At the DFT-r2SCAN level, ordered GaP<sub>0.5</sub>As<sub>0.25</sub>Sb<sub>0.25</sub> in P3m1 (+2% [1-100] uniaxial strain) shows an E<sub>strained</sub> − E<sub>unstrained</sub> of 3.022 meV per atom and a uniaxial tensile stress (negative in compression) of 2.143 GPa.

At the DFT-PBEsol level, scheelite-type ScVO4 in I41/a (-0.75% biaxial strain in the (001) plane) shows an E<sub>strained</sub> − E<sub>unstrained</sub> of 1.263 meV per atom and a mean biaxial stress (tension positive) of -2.655 GPa.

According to DFT-r2SCAN, aluminum phosphide in P4<sub>2</sub>/mnm (biaxially strained by +1.5% in the (100) plane) has an E<sub>strained</sub> − E<sub>unstrained</sub> of 4.138 meV per atom and a mean biaxial stress (tension positive) of 2.105 GPa.

At the DFT (LDA) level, Cs<sub>2</sub>MgI<sub>2</sub>Cl<sub>2</sub> in I4/mmm (-0.75% [100] uniaxial strain) shows an E<sub>strained</sub> − E<sub>unstrained</sub> of 0.197 meV per atom and a uniaxial tensile stress (negative in compression) of -0.250 GPa.

According to PET-OMAD-S (machine-learned potential), ordered ZnS<sub>0.5</sub>Se<sub>0.5</sub> in P3m1 (biaxially strained by -0.5% in the (0001) plane) has an E<sub>strained</sub> − E<sub>unstrained</sub> of 0.486 meV per atom and a mean biaxial stress (tension positive) of -0.747 GPa.

According to PET-OMat-S (machine-learned potential), CdZnS2 in R3m (+1.5% shear strain between [0001] and [11-20]) has an E<sub>strained</sub> − E<sub>unstrained</sub> of 0.332 meV per atom and a shear stress of 0.303 GPa.

According to PET-OMAD-S (machine-learned potential), PbS2 in I4/mcm (+3.6% uniaxial strain along [100], other dimensions held) has an E<sub>strained</sub> − E<sub>unstrained</sub> of 7.037 meV per atom and a uniaxial tensile stress (negative in compression) of 2.615 GPa.

At the DFT-r2SCAN level, B<sub>3</sub>N<sub>2</sub>P in I-4m2 (-0.8% [110] uniaxial strain) shows an E<sub>strained</sub> − E<sub>unstrained</sub> of 0.871 meV per atom and a uniaxial tensile stress (negative in compression) of -4.184 GPa.

According to SevenNet-l3i5 (machine-learned potential), ordered Ge<sub>0.25</sub>Si<sub>0.75</sub> in Pmma (-1% [100] uniaxial strain) has an E<sub>strained</sub> − E<sub>unstrained</sub> of 0.797 meV per atom and a uniaxial tensile stress (negative in compression) of -1.206 GPa.

At the CHGNet 0.3.0 (machine-learned potential) level, Sr2Bi2O7 in Imma (-2.4% uniaxial strain along [001], other dimensions held) shows an E<sub>strained</sub> − E<sub>unstrained</sub> of 4.408 meV per atom and a uniaxial tensile stress (negative in compression) of -3.780 GPa.

According to MACE-MPA-0 (machine-learned potential), zinc sulphide in P3m1 (biaxially strained by +1% in the (11-20) plane) has an E<sub>strained</sub> − E<sub>unstrained</sub> of 1.606 meV per atom and a mean biaxial stress (tension positive) of 1.271 GPa.

According to optB88-vdW, w-BN in P63mc (+2.25% shear strain between [11-20] and [1-100]) has an E<sub>strained</sub> − E<sub>unstrained</sub> of 3.792 meV per atom and a shear stress of 8.885 GPa.

At the DFT-PBEsol level, ordered Sr<sub>0.25</sub>Ca<sub>0.75</sub>S in P4/mmm (+1.5% [110] uniaxial strain, lateral dimensions fixed) shows an E<sub>strained</sub> − E<sub>unstrained</sub> of 2.062 meV per atom and a uniaxial tensile stress (negative in compression) of 1.816 GPa.

According to DFT-r2SCAN, ordered Ta<sub>0.5</sub>Nb<sub>0.5</sub>As<sub>2</sub> in Cm (+3% [001] uniaxial strain, lateral dimensions fixed) has an E<sub>strained</sub> − E<sub>unstrained</sub> of 13.28 meV per atom and a uniaxial tensile stress (negative in compression) of 7.557 GPa.

According to MACE-MPA-0 (machine-learned potential), B<sub>3</sub>PAsSb in P3m1 (-1.6% [0001] uniaxial strain) has an E<sub>strained</sub> − E<sub>unstrained</sub> of 2.781 meV per atom and a uniaxial tensile stress (negative in compression) of -3.860 GPa.

At the PET-OMat-S (machine-learned potential) level, beta-ZrSi in Cmcm (+2.4% uniaxial strain along [010], other dimensions held) shows an E<sub>strained</sub> − E<sub>unstrained</sub> of 9.462 meV per atom and a uniaxial tensile stress (negative in compression) of 6.860 GPa.